PET-OMat-S (machine-learned potential) gives the (100) surface of V3PtN [C2/m] (8.8 Å film) a surface energy γ of 2.53 J/m^2. r²SCAN+rVV10+SOC gives the (110) face of Au2 Cu1 Sc3 [P4/mmm] (7.0 Å film) a density of states N(E) averaged over approximately EF ± 0.2 eV of 0.806 states/eV per atom. PET-OMat-S (machine-learned potential) gives a Ge(Ru)⁰ center in Ge1 La1 P1 Ru2 [I4mm] (25-atom cell, from the pure elements) a ΔEf of 2.32 eV. r²SCAN+D3(BJ)-ATM+SOC predicts that a V(Rh)⁰ center (site 3 of 3) in La2 Rh9 Sr1 [R-3m] (36-atom cell, from the pure elements) (remark: doubtful: it includes the strain energy of another functional's geometry) has a ΔEf of 1.75 eV. HSE06 predicts that a Te(P) center (site 1 of 3) in As1 Ga4 P3 [Cc] (1 in 12) has a calculated highest occupied to lowest unoccupied eigenvalue gap of 0.000 eV. HSE06 predicts that the (11-20) face of Al5 P2 Sb3 [R3m] (8.3 Å film) has a calculated smallest valence-to-conduction band gap at the same k-point of 1.721 eV. r2SCAN predicts that Ca6 S5 [C2/m] (remark: doubtful) has a me* of 0.61 mₑ. MS1 predicts that a W(Ta) center in Al2 Nb1 Ta1 [P4/mmm] (1 in 8) has a density of states N(E) averaged over approximately EF ± 0.4 eV of 0.480 states/eV per atom. evGW0@r²SCAN gives Cl1 Sb1 Se1 [P6_3mc] a calculated bandgap energy of 1.72 eV. r²SCAN+D3(BJ)-ATM predicts that the (010) face of C1 Nb1 V2 [Cmcm] (13.2 Å film) has a vacuum work function of 3.95 eV. PET-MAD-S 1.6 (machine-learned potential) gives the (110) face of Al3 Ru2 [I4/mmm] (6.5 Å film) a surface energy γ of 2.26 J/m^2. LAK gives a Si(Pb) center in scrutinyite (PbO2) (1 in 8) (remark: doubtful: it includes the strain energy of another functional's geometry) a substitution energy of -3.55 eV. r2SCAN predicts that an Ag(Ni) center (site 5 of 5) in Co2 Ni5 Pd7 [P3m1] (20% Ag) has a density of states N(E) averaged over approximately EF ± 0.4 eV of 0.953 states/eV per atom, an electron spin polarization in an energy window around EF of -60.42 %, a net spin magnetisation per cell of 9.421 Bohr magnetons and a largest atomic spin magnetic moment of 2.211 Bohr magnetons. LDA (VWN) predicts that the (100) surface of VNi3 [Pmmn] (8.1 Å film) has a density of states N(E) averaged over approximately EF ± 0.2 eV of 0.913 states/eV per atom. HSEsol gives a sheet of ScOBr an electron affinity χ of 3.41 eV. MACE-MPA-0 (machine-learned potential) predicts that a V(Ir)⁰ center in Ge2 Ir1 Ti2 [P4/mnc] (40-atom cell, from the pure elements) has a ΔEf of 1.86 eV.